{"compound": "a free-standing (-111) film of 6 cation layers cut from monoclinic (P21/c) HfO2", "system": "with 2 H2O taken up on each face, doped with 1 La for Hf and 1 interstitial H per 44 Å² cell, dopants in the outermost cation layer", "method": "r2SCAN+rVV10", "remark": "not checked against measurements", "energy to dissolve hexagonal La2O3 along with H2O in the host and precipitate monoclinic HfO2 [eV per La]": -0.718}
{"compound": "free-standing wz-AlN(0001) (bulk space group P6_3mc, thickness of 7 cation layers)", "system": "2×2 cell, with 3 × (OH⁻ added on the positive face and H⁺ added on the negative face), doped with 1 La for Al per 33 Å² cell, dopants in the middle layers", "method": "r2SCAN+rVV10", "remark": "not checked against measurements", "solution energy (taking up rock-salt LaN and giving off wurtzite AlN) [eV per La]": 3.809}